Simulation summary

Co2PtNi2Al5, (101) film, about 8 Å thick, orientation given in the ordered crystal's axes, with silicon in place of the outermost aluminum | PBEsol | net magnetic moment μ 0.13 μB per atom
HfZrIr6B [F-43m] | HSE06 | formation energy per atom -1.03 eV/atom
BaSrSnBiO6 [F-43m] | OFR2 | DOS within ~0.4 eV of EF 0.105 states/eV per atom
Co5Ni2, (001) film, thickness ≈ 11 Å, indexed as {210} in the underlying cubic cell, Ru substituted for the outermost Co | HISS (remark: doubtful: the run may have ended in a false, metastable or unconverged electronic or spin state) | DOS within ~0.2 eV of EF 0.112 states/eV per atom | spin polarisation near the Fermi level 92.69 % | largest local magnetic moment (spin contribution) 2.300 μB
LaPt3Al2 [Cmcm] | SCAN+rVV10 (remark: doubtful: it includes the strain energy of another functional's geometry) | formation energy per atom -1.29 eV/atom
Fr4OCl2 [I4/mmm], (100) surface, 14.5 Å film | PBEsol | valence band maximum below the vacuum level 2.18 eV
Mo3Co2PtAl2 [Pm], neutral molybdenum antisite on the platinum site, 32-atom supercell | PBEsol | average outward relaxation of the first-neighbor shell around the defect 0.000 Å | maximum displacement of a host atom from its unrelaxed position 0.121 Å
ordered Hg0.5Zn0.5Se [Cm] | PET-MAD-S 1.6 (machine-learned potential) | incompressibility 53 GPa
Au3Al [Fmmm] | optPBE-vdW | DOS within ~0.4 eV of EF 0.289 states/eV per atom
ordered Cd0.8Hg0.2O [C2/m], (100) slab, 4.8 Å thick layer | r2SCAN | surface energy per unit area 1.42 J/m²
ordered CuI0.5Cl0.5 [P-4m2] | GFN1-xTB (tight binding) | highest Gamma-point phonon wavenumber of the calculated cell 223.1 cm⁻¹
VP4 (vanadium tetraphosphide) [C2/c], (001) slab, 5.4 Å thick layer | LDA (remark: doubtful: it includes the strain energy of another functional's geometry) | surface energy per unit area 1.23 J/m²